Calculated properties

We ran LAK on PdNi intermetallic [#63] (without spin polarization) (remark: doubtful: it includes the strain energy of another functional's geometry) and found that its total energy relative to the FM-initialised calculation is 285.3 meV per Ni atom.